HfNi₉Sn₂ (P4/mmm)
functional: r²SCAN
minimum Hf–Ni interatomic distance: 2.60 Å
minimum Ni–Ni interatomic distance: 2.60 Å
minimum Ni–Sn interatomic distance: 2.61 Å

BaAu3Si (R3m)
functional: r²SCAN
interband part of Im ε(ω) at a photon energy of 0.5 eV: 14
interband part of Im ε(ω) at a photon energy of 0.75 eV: 13
interband part of Im ε(ω) at a photon energy of 1 eV: 16
interband part of Im ε(ω) at a photon energy of 1.25 eV: 20
interband part of Im ε(ω) at a photon energy of 1.5 eV: 24
interband part of Im ε(ω) at a photon energy of 2 eV: 11

FeZr₆Cl₁₄ (Cmce)
functional: r2SCAN+rVV10
band gap pressure coefficient: -32.2 meV/GPa
calculated dE_g/d ln V: 0.79 eV
calculated direct-gap volume deformation potential aV: 0.66 eV
modulus of hydrostatic compression: 24.6 GPa

Ir₂SnP (P2₁/c)
functional: r²SCAN
formation enthalpy: -0.5 eV/atom

Ca₆CuAg₃ (P2₁/m)
functional: r²SCAN
plasma frequency: 2.72 eV
Fermi-surface rms average of vF: 3.54 ×10⁵ m/s
ρλ: 25.7 ×10⁻¹⁶ Ω m²
minimum unscreened plasma frequency: 2.54 eV
maximum plasma frequency: 3.00 eV
resistivity–mean free path product along the best axis: 21.0 ×10⁻¹⁶ Ω m²

TaNb2O7F (Cmmm)
functional: r2SCAN shifted to the HSE06 gap
index of refraction along a at a wavelength of 589 nm: 2.20
refractive index at 589 nm for light polarized along b: 2.17
refractive index for 589 nm light polarised parallel to the c-axis: 2.69

Ca3Ir4Ge4 (Immm)
functional: r²SCAN
reflectance at 450 nm: 50 %
reflectance at 550 nm: 54 %
reflectance at 633 nm: 55 %
reflectance at 650 nm: 54 %

C₄H₁₄Na₂O₉S₄ (Pc)
functional: r2SCAN+rVV10
elastic stiffness constant C46: -0.9 GPa

YSbTe (I4/mmm)
functional: r2SCAN+rVV10
optical absorption per unit volume of a small spherical particle in water between 400 and 700 nm: 14 μm²/μm³
optical absorption per unit volume of a small spherical particle in water between 700 and 1350 nm: 7.8 μm²/μm³

Ti₄Nb₂C₃S₃ (C2/c)
functional: r²SCAN
elastic stiffness constant C44: 151 GPa
elastic stiffness constant C55: 152 GPa
elastic stiffness constant C66: 128 GPa
elastic stiffness constant C15: 0.0 GPa
elastic stiffness constant C25: -0.1 GPa
elastic stiffness constant C35: 0.0 GPa

Ti₃Rh₄Zn (P4/mmm)
functional: r²SCAN
reflectance trough wavelength: 660 nm
reflectivity at the dip: 46 %

NbAsO₄ (Pnna)
functional: r²SCAN
electron band mass: 1.40 m_e